DFT results

Task: estimate the r2SCAN meta-GGA result for PbGe2S2Se (Cmc21).
Answer: mean atomic volume 26.7 Å3/atom

Task: estimate the r²SCAN+D3(BJ) result for trigonal Sn₄TiS₄Se₆ (P3m1).
Answer: mean atomic volume 24.2 Å3/atom

Q: What does DFT (PBEsol) give for LiRuO3 (P21/m)?
A: The mean atomic volume is 11.6 Å3/atom.

Task: estimate the r2SCAN meta-GGA result for rhombohedral ordered Cd₀.₂Zn₀.₈O (R3m).
Answer: mean atomic volume 12.6 Å3/atom